Computed values

K4BePAs in R3m, +2.25% shear strain between [1-100] and [0001]; RPBE+D3 (remark: doubtful); directionally averaged hole effective mass (harmonic mean) 2.835 mₑ
Hf2TiSe6, two-dimensional structure, uniaxial strain ε_yy = -2%, y in-plane and ⊥ shortest lattice vector; LDA (remark: doubtful); density of states N(E) averaged over approximately E_F ± 0.2 eV 0.171 states/eV per atom
FeB-type YNi, +1.12% [010]/[001] shear strain; SevenNet-0 (machine-learned potential); energy relative to the unstrained structure 0.130 meV/atom; shear stress σ_s 0.183 GPa
Ni3Cu3InBi in #6, biaxial ε_∥ = +0.5%, (001) plane; SevenNet-l3i5 (machine-learned potential) (remark: doubtful: it relaxed to a cell whose proportions differ from the given one's by over 8%); energy relative to the unstrained structure 0.312 meV/atom; average in-plane stress (tensile positive) 0.663 GPa